Calculated properties

formula & symmetry & system & functional & atomic volume [A^3/atom] \\
\hline
monoclinic C₂HgN₂Se₂ & P2₁/c, no. 14 & - & optB88-vdW & 21.5 \\
TaAg5 & P-62m & - & PET-OMat-S (machine-learned potential) & 17.5 \\
orthorhombic CH₄N₂O & Pnma, no. 62 & at p = 4 GPa & r2SCAN+D3(BJ) & 6.8 \\
Mn2Pd3Ni3 & Pmmm & - & DFT-PBEsol & 12.6 \\